DFT results

ZrMoN2 (Pnma), (010) surface, 4.5 Å film / r2SCAN+SOC (remark: doubtful: it includes the strain energy of another functional's geometry) / surface energy per unit area: 2.44 J m-2
Al4CuRu (P4/mmm, no. 123), (1 0 1) slab, 6.7 Å thin film / PET-OMAD-S (machine-learned potential) / surface energy per unit area: 1.14 J m-2
Ta8Ti (I4/mmm, no. 139), (1 0 0) slab, 9.8 Å thin film / DFT (r2SCAN) / surface energy per unit area: 2.66 J m-2
YLi2RbCl6 (R-3, no. 148), (11-20) slab, 9.7 Å thin film / hybrid DFT (HSE06) / surface energy per unit area: 0.20 J m-2
HfPo (Fm-3m, no. 225), (0 0 1) slab, 5.9 Å thin film / PET-MAD-S 1.6 (machine-learned potential) / surface energy per unit area: -0.52 J m-2
NbMo4 (Fmmm), (010) surface, 4.5 Å film / DFT (LDA) (remark: doubtful: it includes the strain energy of another functional's geometry) / surface energy per unit area: 3.07 J m-2
LaCuIn (P-62m), (10-10) surface, 12.9 Å film / AM05 (remark: doubtful: it includes the strain energy of another functional's geometry) / surface energy per unit area: 1.28 J m-2
Ti2ZrHf6 (P6/mmm, no. 191), (11-20) slab, 9.7 Å thin film / DFT (r2SCAN) / surface energy per unit area: 1.97 J m-2
NiVGe (P21/m, no. 11), (0 1 0) slab, 6.1 Å thin film / hybrid DFT (HSE06) (remark: doubtful: it includes the strain energy of another functional's geometry) / surface energy per unit area: 2.23 J m-2
ScYSi (I4/mmm, no. 139), (1 0 0) slab, 8.3 Å thin film / MS1 (remark: doubtful: it includes the strain energy of another functional's geometry) / surface energy per unit area: 1.33 J m-2
Ga2LaSr (P21/m, no. 11), (0 1 0) slab, 10.8 Å thin film / r2SCAN+SOC (remark: doubtful: it includes the strain energy of another functional's geometry) / surface energy per unit area: 0.89 J m-2
Sr2MgZn (Fm-3m), (110) surface, 8.4 Å film / SevenNet-0 (machine-learned potential) / surface energy per unit area: 0.25 J m-2